Calculated properties

Q: What does r²SCAN + Boltzmann transport with a constant mean free path give for Sc2Pd (Fd-3m) (r2SCAN structure) (remark: not checked against measurements; it has a gap, or nearly one, in some functional, so may be no metal)?
A: The transverse orbital magnetoresistance Δρ/ρ at Bλ = 100 T nm (averaged over three axes) is 2.0 %, the transverse orbital magnetoresistance Δρ/ρ at Bλ = 1000 T nm (averaged over three axes) is 56 %, the orbital Δρ/ρ (B ∥ I, three-axis average, Bℓ = 100 T nm) is 1.2 % and the orbital Δρ/ρ (B ∥ I, three-axis average, Bℓ = 1000 T nm) is 24 %.

Task: estimate the r²SCAN with spin–orbit coupling + Boltzmann transport with a constant mean free path result for Hf5NiSb3 (P63/mcm) (r2SCAN structure) (remark: not checked against measurements).
Answer: transverse orbital magnetoresistance Δρ/ρ at Bλ = 100 T nm (averaged over three axes) 3.3 %, transverse orbital magnetoresistance Δρ/ρ at Bλ = 1000 T nm (averaged over three axes) 89 %, orbital Δρ/ρ (B ∥ I, three-axis average, Bℓ = 100 T nm) 1.4 % and orbital Δρ/ρ (B ∥ I, three-axis average, Bℓ = 1000 T nm) 24 %

Task: estimate the LAK + Boltzmann transport with a constant mean free path result for LuCd2 (P6/mmm) (r2SCAN structure) (remark: not checked against measurements; the lattice has imaginary phonons at 295 K in one or more functionals).
Answer: transverse orbital magnetoresistance Δρ/ρ at Bλ = 100 T nm (averaged over three axes) 0.69 %, transverse orbital magnetoresistance Δρ/ρ at Bλ = 1000 T nm (averaged over three axes) 22 %, orbital Δρ/ρ (B ∥ I, three-axis average, Bℓ = 100 T nm) 0.25 % and orbital Δρ/ρ (B ∥ I, three-axis average, Bℓ = 1000 T nm) 8.3 %

Q: What does LAK + Boltzmann transport with a constant mean free path give for HfWSi (Pnma) (r2SCAN structure, axes b < a < c) (remark: not checked against measurements)?
A: The transverse orbital magnetoresistance Δρ/ρ at Bλ = 100 T nm (averaged over three axes) is 3.2 %, the transverse orbital magnetoresistance Δρ/ρ at Bλ = 1000 T nm (averaged over three axes) is 82 %, the orbital Δρ/ρ (B ∥ I, three-axis average, Bℓ = 100 T nm) is 1.4 % and the orbital Δρ/ρ (B ∥ I, three-axis average, Bℓ = 1000 T nm) is 29 %.

Q: What does r²SCAN + Boltzmann transport with a constant mean free path give for antiperovskite Sc3InN (r2SCAN structure) (remark: not checked against measurements)?
A: The transverse orbital magnetoresistance Δρ/ρ at Bλ = 100 T nm (averaged over three axes) is 0.19 %, the transverse orbital magnetoresistance Δρ/ρ at Bλ = 1000 T nm (averaged over three axes) is 9.5 %, the orbital Δρ/ρ (B ∥ I, three-axis average, Bℓ = 100 T nm) is 0.026 % and the orbital Δρ/ρ (B ∥ I, three-axis average, Bℓ = 1000 T nm) is 0.82 %.

Q: What does HSE06 + Boltzmann transport with a constant mean free path give for L12 TaRh3 (r2SCAN structure) (remark: not checked against measurements)?
A: The transverse orbital magnetoresistance Δρ/ρ at Bλ = 100 T nm (averaged over three axes) is 0.29 %, the transverse orbital magnetoresistance Δρ/ρ at Bλ = 1000 T nm (averaged over three axes) is 22 %, the orbital Δρ/ρ (B ∥ I, three-axis average, Bℓ = 100 T nm) is 0.021 % and the orbital Δρ/ρ (B ∥ I, three-axis average, Bℓ = 1000 T nm) is 0.36 %.

Q: What does PBEsol + Boltzmann transport with a constant mean free path give for SrRu2As2 (I4/mmm) (r2SCAN structure) (remark: not checked against measurements)?
A: The transverse orbital magnetoresistance Δρ/ρ at Bλ = 100 T nm (averaged over three axes) is 0.47 %, the transverse orbital magnetoresistance Δρ/ρ at Bλ = 1000 T nm (averaged over three axes) is 19 %, the orbital Δρ/ρ (B ∥ I, three-axis average, Bℓ = 100 T nm) is 0.083 % and the orbital Δρ/ρ (B ∥ I, three-axis average, Bℓ = 1000 T nm) is 2.2 %.

Q: What does r²SCAN + Boltzmann transport with a constant mean free path give for Cr3Si-type Mo3Os (r2SCAN structure) (remark: not checked against measurements)?
A: The transverse orbital magnetoresistance Δρ/ρ at Bλ = 100 T nm (averaged over three axes) is 3.7 %, the transverse orbital magnetoresistance Δρ/ρ at Bλ = 1000 T nm (averaged over three axes) is 79 %, the orbital Δρ/ρ (B ∥ I, three-axis average, Bℓ = 100 T nm) is 1.4 % and the orbital Δρ/ρ (B ∥ I, three-axis average, Bℓ = 1000 T nm) is 20 %.

Q: What does r²SCAN with spin–orbit coupling + Boltzmann transport with a constant mean free path give for YCBr (C2/m) (r2SCAN structure, axes b < a < c) (remark: not checked against measurements; without dispersion, so weakly bound layers or chains may lie too far apart)?
A: The transverse orbital magnetoresistance Δρ/ρ at Bλ = 100 T nm (averaged over three axes) is 0.76 %, the transverse orbital magnetoresistance Δρ/ρ at Bλ = 1000 T nm (averaged over three axes) is 39 %, the orbital Δρ/ρ (B ∥ I, three-axis average, Bℓ = 100 T nm) is 0.49 % and the orbital Δρ/ρ (B ∥ I, three-axis average, Bℓ = 1000 T nm) is 19 %.

Task: estimate the r²SCAN with spin–orbit coupling + Boltzmann transport with a constant mean free path result for BaPtIn2 (Cmcm) (r2SCAN structure, axes a < c < b) (remark: not checked against measurements).
Answer: transverse orbital magnetoresistance Δρ/ρ at Bλ = 100 T nm (averaged over three axes) 1.7 %, transverse orbital magnetoresistance Δρ/ρ at Bλ = 1000 T nm (averaged over three axes) 51 %, orbital Δρ/ρ (B ∥ I, three-axis average, Bℓ = 100 T nm) 0.43 % and orbital Δρ/ρ (B ∥ I, three-axis average, Bℓ = 1000 T nm) 10 %

Q: What does r²SCAN with spin–orbit coupling + Boltzmann transport with a constant mean free path give for CsCl-type LuMg (r2SCAN structure) (remark: not checked against measurements)?
A: The transverse orbital magnetoresistance Δρ/ρ at Bλ = 100 T nm (averaged over three axes) is 0.84 %, the transverse orbital magnetoresistance Δρ/ρ at Bλ = 1000 T nm (averaged over three axes) is 23 %, the orbital Δρ/ρ (B ∥ I, three-axis average, Bℓ = 100 T nm) is 0.25 % and the orbital Δρ/ρ (B ∥ I, three-axis average, Bℓ = 1000 T nm) is 5.2 %.

Task: estimate the HSE06 + Boltzmann transport with a constant mean free path result for Pd7Se2 (P21/c) (r2SCAN structure, axes b < a < c) (remark: not checked against measurements).
Answer: transverse orbital magnetoresistance Δρ/ρ at Bλ = 100 T nm (averaged over three axes) 3.4 %, transverse orbital magnetoresistance Δρ/ρ at Bλ = 1000 T nm (averaged over three axes) 71 %, orbital Δρ/ρ (B ∥ I, three-axis average, Bℓ = 100 T nm) 2.2 % and orbital Δρ/ρ (B ∥ I, three-axis average, Bℓ = 1000 T nm) 38 %

Task: estimate the HSE06 + Boltzmann transport with a constant mean free path result for YBi2Cu2O4Se2 (I4/mmm) (r2SCAN structure) (remark: not checked against measurements).
Answer: transverse orbital magnetoresistance Δρ/ρ at Bλ = 100 T nm (averaged over three axes) 1.2 %, transverse orbital magnetoresistance Δρ/ρ at Bλ = 1000 T nm (averaged over three axes) 45 %, orbital Δρ/ρ (B ∥ I, three-axis average, Bℓ = 100 T nm) 0.25 % and orbital Δρ/ρ (B ∥ I, three-axis average, Bℓ = 1000 T nm) 6.7 %

Task: estimate the LAK + Boltzmann transport with a constant mean free path result for TaNiB (Cmcm) (r2SCAN structure, axes c < a < b) (remark: not checked against measurements).
Answer: transverse orbital magnetoresistance Δρ/ρ at Bλ = 100 T nm (averaged over three axes) 1.3 %, transverse orbital magnetoresistance Δρ/ρ at Bλ = 1000 T nm (averaged over three axes) 46 %, orbital Δρ/ρ (B ∥ I, three-axis average, Bℓ = 100 T nm) 0.52 % and orbital Δρ/ρ (B ∥ I, three-axis average, Bℓ = 1000 T nm) 12 %

Task: estimate the LAK + Boltzmann transport with a constant mean free path result for ZrSn2 (Fddd) (r2SCAN structure, axes a < b < c) (remark: not checked against measurements).
Answer: transverse orbital magnetoresistance Δρ/ρ at Bλ = 100 T nm (averaged over three axes) 0.93 %, transverse orbital magnetoresistance Δρ/ρ at Bλ = 1000 T nm (averaged over three axes) 32 %, orbital Δρ/ρ (B ∥ I, three-axis average, Bℓ = 100 T nm) 0.43 % and orbital Δρ/ρ (B ∥ I, three-axis average, Bℓ = 1000 T nm) 13 %

Task: estimate the LAK + Boltzmann transport with a constant mean free path result for D019 lanthanum trialuminide (r2SCAN structure) (remark: not checked against measurements).
Answer: transverse orbital magnetoresistance Δρ/ρ at Bλ = 100 T nm (averaged over three axes) 3.4 %, transverse orbital magnetoresistance Δρ/ρ at Bλ = 1000 T nm (averaged over three axes) 72 %, orbital Δρ/ρ (B ∥ I, three-axis average, Bℓ = 100 T nm) 1.5 % and orbital Δρ/ρ (B ∥ I, three-axis average, Bℓ = 1000 T nm) 28 %

Q: What does PBEsol + Boltzmann transport with a constant mean free path give for BaPt2Ga2 (P21/c) (r2SCAN structure, axes b < c < a) (remark: not checked against measurements)?
A: The transverse orbital magnetoresistance Δρ/ρ at Bλ = 100 T nm (averaged over three axes) is 3.2 %, the transverse orbital magnetoresistance Δρ/ρ at Bλ = 1000 T nm (averaged over three axes) is 80 %, the orbital Δρ/ρ (B ∥ I, three-axis average, Bℓ = 100 T nm) is 1.5 % and the orbital Δρ/ρ (B ∥ I, three-axis average, Bℓ = 1000 T nm) is 28 %.

Task: estimate the r²SCAN + Boltzmann transport with a constant mean free path result for Pd5TlP (P4/mmm) (r2SCAN structure) (remark: not checked against measurements).
Answer: transverse orbital magnetoresistance Δρ/ρ at Bλ = 100 T nm (averaged over three axes) 1.1 %, transverse orbital magnetoresistance Δρ/ρ at Bλ = 1000 T nm (averaged over three axes) 39 %, orbital Δρ/ρ (B ∥ I, three-axis average, Bℓ = 100 T nm) 0.26 % and orbital Δρ/ρ (B ∥ I, three-axis average, Bℓ = 1000 T nm) 9.6 %

Q: What does r²SCAN with spin–orbit coupling + Boltzmann transport with a constant mean free path give for La3Ir2 (R-3) (r2SCAN structure) (remark: not checked against measurements; the structure isn't fully relaxed)?
A: The transverse orbital magnetoresistance Δρ/ρ at Bλ = 100 T nm (averaged over three axes) is 4.7 %, the transverse orbital magnetoresistance Δρ/ρ at Bλ = 1000 T nm (averaged over three axes) is 110 %, the orbital Δρ/ρ (B ∥ I, three-axis average, Bℓ = 100 T nm) is 2.6 % and the orbital Δρ/ρ (B ∥ I, three-axis average, Bℓ = 1000 T nm) is 52 %.

Q: What does HSE06 + Boltzmann transport with a constant mean free path give for Bi5Cu4S10 (C2/m) (r2SCAN structure, axes b < c < a) (remark: not checked against measurements)?
A: The transverse orbital magnetoresistance Δρ/ρ at Bλ = 100 T nm (averaged over three axes) is 3.4 %, the transverse orbital magnetoresistance Δρ/ρ at Bλ = 1000 T nm (averaged over three axes) is 80 %, the orbital Δρ/ρ (B ∥ I, three-axis average, Bℓ = 100 T nm) is 1.7 % and the orbital Δρ/ρ (B ∥ I, three-axis average, Bℓ = 1000 T nm) is 27 %.

Task: estimate the HSE06 + Boltzmann transport with a constant mean free path result for NiPdTe (Pnma) (r2SCAN structure, axes b < c < a) (remark: not checked against measurements).
Answer: transverse orbital magnetoresistance Δρ/ρ at Bλ = 100 T nm (averaged over three axes) 2.7 %, transverse orbital magnetoresistance Δρ/ρ at Bλ = 1000 T nm (averaged over three axes) 51 %, orbital Δρ/ρ (B ∥ I, three-axis average, Bℓ = 100 T nm) 1.9 % and orbital Δρ/ρ (B ∥ I, three-axis average, Bℓ = 1000 T nm) 32 %

Task: estimate the PBEsol + Boltzmann transport with a constant mean free path result for LuNiGa (Pnma) (r2SCAN structure, axes b < a < c) (remark: not checked against measurements).
Answer: transverse orbital magnetoresistance Δρ/ρ at Bλ = 100 T nm (averaged over three axes) 2.2 %, transverse orbital magnetoresistance Δρ/ρ at Bλ = 1000 T nm (averaged over three axes) 48 %, orbital Δρ/ρ (B ∥ I, three-axis average, Bℓ = 100 T nm) 1.2 % and orbital Δρ/ρ (B ∥ I, three-axis average, Bℓ = 1000 T nm) 22 %

Q: What does r²SCAN + Boltzmann transport with a constant mean free path give for HfIr3B4 (P63/m) (r2SCAN structure) (remark: not checked against measurements)?
A: The transverse orbital magnetoresistance Δρ/ρ at Bλ = 100 T nm (averaged over three axes) is 0.74 %, the transverse orbital magnetoresistance Δρ/ρ at Bλ = 1000 T nm (averaged over three axes) is 29 %, the orbital Δρ/ρ (B ∥ I, three-axis average, Bℓ = 100 T nm) is 0.44 % and the orbital Δρ/ρ (B ∥ I, three-axis average, Bℓ = 1000 T nm) is 18 %.

Task: estimate the r²SCAN with spin–orbit coupling + Boltzmann transport with a constant mean free path result for lutetium nickel borocarbide (I4/mmm) (r2SCAN structure) (remark: not checked against measurements).
Answer: transverse orbital magnetoresistance Δρ/ρ at Bλ = 100 T nm (averaged over three axes) 1.0 %, transverse orbital magnetoresistance Δρ/ρ at Bλ = 1000 T nm (averaged over three axes) 27 %, orbital Δρ/ρ (B ∥ I, three-axis average, Bℓ = 100 T nm) 0.52 % and orbital Δρ/ρ (B ∥ I, three-axis average, Bℓ = 1000 T nm) 16 %